At the RPBE//rev-vdW-DF2 level, NH2NH adsorbed on Ru(0001) precovered with 1,5-cyclooctadiene at 1.3 molecules per nm² (1.59 nm² cell, cod: 1,5-cyclooctadiene) (remark: the same calculation in rev-vdW-DF2 missed its lab check on clean surfaces; the clean surface's cell may differ in width) shows a change in adsorption energy relative to the clean surface (positive = weaker binding) of 0.37 eV.